PBEsol+D3(BJ) run on rhombohedral InGaAsSb [R3m] finished: average volume per atom = 27 Å³/atom
PBEsol run on monoclinic W2Ti2SeSTe6 [Pm], +1.5% isotropic strain within the (001) plane finished: DOS within ~0.4 eV of EF = 0.437 states/eV per atom
MACE-MPA-0 (machine-learned potential) run on rhombohedral Fe4Co [R-3m] finished: average volume per atom = 12 Å³/atom
MACE-MPA-0 (machine-learned potential) run on trigonal S2MoO9 [P-3m1] finished: average volume per atom = 11 Å³/atom
r2SCAN run on rock-salt chromium nitride (remark: not the ground state) finished: total magnetic moment per atom = 1.5 μB/atom
rVV10 run on Heusler LiAg2Sn finished: DOS within ~0.2 eV of EF = 0.243 states/eV per atom, mean carrier speed at the Fermi energy = 11.38 10⁵ m/s
PBEsol run on monoclinic Cu2NiSn [Pm], [100] axis strained uniaxially by +0.5% finished: lattice parameter along the a axis = 4.697 Å, lattice constant b = 4.264 Å, c-axis lattice parameter = 5.315 Å, crystal density = 9.500 g cm⁻³, average nearest-neighbor distance = 2.579 Å, shortest Cu nearest-neighbour distance = 2.541 Å
LDA run on orthorhombic LiAgS2 [Pnnm], [001] axis strained uniaxially by -0.75% finished: calculated minimum direct energy gap = 0.759 eV
PET-OMat-S (machine-learned potential) run on LiAlSn2P4 [I-4] finished: elastic tensor component C44 = 38.57 GPa
PET-MAD-S 1.6 (machine-learned potential) run on tetragonal La2Ag4MgTl [P4/mmm] finished: lowest q = 0 optical phonon frequency ν_opt (minus sign if imaginary) = -31.53 cm^-1
PBEsol run on orthorhombic YScInN3 [Cmmm] finished: crystal density = 6.297 g cm⁻³, average nearest-neighbor distance = 2.290 Å, lattice parameter along the a axis = 4.683 Å, lattice constant b = 14.02 Å, c-axis lattice parameter = 4.669 Å
PBE run on orthorhombic WVO4 [Cmmm], +0.5% isotropic strain within the (010) plane finished: maximum first-shell O–neighbour separation r_max = 2.025 Å, strain perpendicular to the (010) plane = -0.199 %
LDA (VWN) run on rhombohedral AuVO2 [R-3m], without spin polarization finished: DOS within ~0.4 eV of EF = 0.684 states/eV per atom
rev-vdW-DF2 run on gamma-indium monoselenide [R3m] finished: B0 = 26 GPa [observed: bulk modulus = 24 GPa (γ, single crystal, single-crystal XRD)]
r2SCAN+rVV10 run on orthorhombic TiTaAl2 [Pmmm] finished: average volume per atom = 16 Å³/atom
PBE run on tetragonal Ca3Hg2 [P4/mbm] finished: lowest q = 0 optical phonon frequency ν_opt (minus sign if imaginary) = 45.21 cm^-1
SevenNet-l3i5 (machine-learned potential) run on rhombohedral ScInO3 [R32], [1-100] axis strained uniaxially by -0.5% finished: average volume per atom = 13 Å³/atom
BLYP run on rhombohedral Hg4ZnSe5 [R3m], +1% isotropic strain within the (0001) plane finished: average volume per atom = 30 Å³/atom
PBEsol run on Mo3C [Pnma] finished: DOS within ~0.4 eV of EF = 0.580 states/eV per atom
SevenNet-0 (machine-learned potential) run on tetragonal Fe6GeSi [P4/mmm], -2% isotropic strain within the (001) plane finished: average volume per atom = 12 Å³/atom
PW91 run on trigonal TaNbC [P3m1], [0001] axis strained uniaxially by -3% finished: DOS within ~0.4 eV of EF = 0.415 states/eV per atom
MACE-MPA-0 (machine-learned potential) run on trigonal NbSi3C2Ge2 [P3m1] finished: elastic tensor component C44 = 22.97 GPa
HSE06@PBE run on tetragonal CdMgCl4 [I-4] finished: calculated minimum direct energy gap = 5.458 eV
PBE run on tetragonal Sn2ScNbO6 [P4/mmm] (remark: doubtful) finished: CBM effective mass = 0.45 m₀